Calculated properties

At the DFT (PBE) level, a Cd dopant on an Al site in AlScN2 in C2/m (+1% biaxial strain in the (11-20) plane (cubic {110}), 11.1% Cd substitution) (remark: doubtful) shows a net μ_spin per cell of 0.402 μ_B and a largest local spin magnetic moment μ_spin of 0.094 μ_B. At the DFT (PBE) level, a neutral Li interstitial in Ta2LuYO8 in P2 (supercell of 24 atoms) shows a calculated largest spacing between adjacent energy levels near the Fermi level of 4.176 eV and a calculated E_LUMO − E_HOMO of 0.000 eV. According to SCAN, the (010) surface of Ga3PSb2 in Imm2 (12.7 Å film) has an E_vac − E_CBM of 4.33 eV. According to r2SCAN meta-GGA, the PdCoSi2(001) surface in P21 (4.6 Å thick film) (remark: doubtful: it includes the strain energy of another functional's geometry) has a γ_surf of 1.00 J/m². At the DFT (PBEsol) level, the NbTa2Ge3Si3(001) surface in C2 (20.0 Å thick film) shows a DOS within ~0.2 eV of EF of 0.502 states/eV per atom. At the PET-OMAD-S (machine-learned potential) level, TaSiC2 in P3m1 shows a bulk modulus K of 208 GPa. At the rSCAN level, a Nb dopant on a Mo site (site 3 of 4) in RuMo7N8 in P-3m1 (Nb doping level: 14.3%) shows a DOS within ~0.4 eV of EF of 0.463 states/eV per atom. According to TPSS, In3Al in Pm-3m has a DOS within ~0.4 eV of EF of 0.471 states/eV per atom. At the DFT (PBEsol) level, the (100) surface of LiTaO3 in Cmcm (6.6 Å film) shows an E_vac − E_CBM of 3.61 eV. According to r2SCAN meta-GGA, SnHfZrPb3O9 in Cm (remark: doubtful) has a hole effective mass (harmonic mean over directions) of 0.946 m_e. At the DFT (PBE) level, the (001) surface of CoNiSi2 in P21 (8.9 Å film) shows a γ_surf of 1.25 J/m². At the DFT (PBEsol) level, the NiAs-type chromium(II) telluride(10-10) surface (14.0 Å thick film) shows a ⟨dNN⟩ of 2.775 Å, a film thickness measured between the outermost atomic centers of 12.93 Å and a minimum nearest-neighbour distance of 2.766 Å. According to r2SCAN meta-GGA, Pb4InTe5 in I4/mmm has a calculated band gap Eg of 0.00 eV. According to rigid-ion Morse (force field), SnZr3O8 in I-42m (remark: doubtful: the reference from which the result counts may be unsound) has a formation energy referenced to the P42/nmc phases of SnO2 and ZrO2 of 20.48 meV atom⁻¹. At the MACE-MPA-0 (machine-learned potential) level, the CoMnTi2(110) surface in P4/mmm (8.4 Å thick film) shows a γ_surf of 2.25 J/m². At the DFT (PBE) level, NbWMo in Fmm2 shows a DOS within ~0.2 eV of EF of 0.473 states/eV per atom and a mean Fermi velocity ⟨vF⟩ of 8.253 10⁵ m/s. According to DFT-LDA, the Ge2SeTe(010) surface in Cm (10.1 Å thick film) (remark: doubtful: it includes the strain energy of another functional's geometry) has a γ_surf of 0.50 J/m². At the PET-OMat-S+D3(BJ) (machine-learned potential) level, Ga4InAlSe3S3 in Cm shows a cell volume per atom of 23.7 Å³ per atom. According to r2SCAN meta-GGA, YInAlGaO6 in R3 has a transverse sound velocity vt of the polycrystalline aggregate of 3.822 km s⁻¹ and a θD from elastic constants of 575.8 K. According to DFT-LDA, the CaF2-type cobalt disilicide(110) surface (5.6 Å thick film) (remark: doubtful: it includes the strain energy of another functional's geometry) has a γ_surf of 2.07 J/m². According to vdW-DF-cx, a neutral Ge vacancy (site 5 of 6) in SnGe3 in P3m1 (supercell of 32 atoms) (remark: doubtful: a label or description may not fit the structure that was computed) has a DOS within ~0.4 eV of EF of 0.226 states/eV per atom. According to MACE-MPA-0 (machine-learned potential), PtIrO4 in Cmmm has a cell volume per atom of 11.2 Å³ per atom. According to DFT (PBEsol), a vanadium dopant on a Zr site in IrZr2 in I4/mcm (substituted fraction x = 1/16) has a DOS within ~0.4 eV of EF of 1.158 states/eV per atom. According to r2SCAN+rVV10, the InScO3(0001) surface in R-3 (14.2 Å thick film) has a valence band maximum below the vacuum level of 6.42 eV.